First-principles data

## CuFe2Se4 in C2/m
DFT-r2SCAN results
D(E) averaged from about 0.2 eV below to about 0.2 eV above E_F: 0.605 states/eV per atom
spin polarisation near the Fermi level: 23.16 %
largest on-site spin moment: 2.942 μB

## Pb₃Hg₄Se₂Te₅ in R3m
PBEsol+D3(BJ) results
conduction-band effective mass: 0.09 m_e